[DFT (PBEsol)] Cd2B2SiO7 (space group P-421m): average electron effective mass = 0.38 m0
[TPSS] CdZnGeSe4 (space group I-4, tetragonal): average electron effective mass = 0.14 m0
[LAK] Sn2SeO5 (space group P-421c, tetragonal): average electron effective mass = 1.14 m0
[r2SCAN meta-GGA] Cs2Rb2KCuAs2 (space group R-3m, rhombohedral): average electron effective mass = 0.23 m0
[GLLB-SC] InGaSSe, 2D sheet, +1.5% in-plane biaxial strain: average electron effective mass = 0.39 m0
[DFT (PBEsol)] NaCaIrH6 (space group P4/nmm, tetragonal), biaxial ε∥ = +0.8%, (001) plane: average electron effective mass = 0.52 m0
[GLLB-SC] alpha-perfluoromethane (space group C2/c, monoclinic), pressurized to 2 GPa: average electron effective mass = 0.75 m0
[r2SCAN+rVV10] BTe (space group Fmm2), +1.12% shear strain between [010] and [100] (remark: doubtful): average electron effective mass = 0.36 m0
[r2SCAN meta-GGA] Pb2Zn3Se5 (space group R3m, rhombohedral), pressurized to 3 GPa: average electron effective mass = 0.72 m0
[LAK] CaBAsO5 (space group P3121, trigonal): average electron effective mass = 0.51 m0
[LAK] BaHfSb2O8 (space group C2/m, monoclinic), constrained to the BaHfAs2O8 lattice: average electron effective mass = 0.47 m0
[DFT (PBEsol)] Sr3Bi2 (space group R-3c): average electron effective mass = 0.10 m0
[WC] Sr2MgH6 (space group P-3m1, trigonal) (remark: doubtful): average electron effective mass = 0.40 m0
[HSE06 hybrid DFT] Na2Mg2AsP (space group P-4m2, tetragonal), constrained to the Na2Cd2AsP lattice: average electron effective mass = 0.13 m0
[AM05] lithium niobate-type magnesium titanium trioxide, biaxial ε∥ = +2%, (0001) plane (remark: doubtful): average electron effective mass = 1.92 m0
[r2SCAN meta-GGA] Rb3NbCO8 (space group Cm, monoclinic) (remark: doubtful): average electron effective mass = 2.38 m0
[rVV10] RbTaCl6 (space group Cmme), at 2.5 GPa (remark: doubtful): average electron effective mass = 2.81 m0
[HSE06 hybrid DFT] PbIn2SnO6 (space group R-3, rhombohedral): average electron effective mass = 0.30 m0
[DFT-LDA] Rb4ZrTiAs4 (space group I222, orthorhombic): average electron effective mass = 1.34 m0
[rev-vdW-DF2] antimonyl bromide (space group P4/nmm, tetragonal), biaxial ε∥ = +1.5%, (001) plane: average electron effective mass = 0.39 m0
[BEEF-vdW] GaBN2 (space group P-6m2) (remark: doubtful: it relaxed to a cell whose proportions differ from the given one's by over 8%): average electron effective mass = 1.05 m0
[TASK] NaTlMnH6 (space group F-43m, cubic) (remark: not the ground state): average electron effective mass = 0.54 m0
[HSE06 hybrid DFT] MgAsP (space group Pna21): average electron effective mass = 0.47 m0
[r2SCAN+rVV10] SrAsH (space group R3m): average electron effective mass = 0.37 m0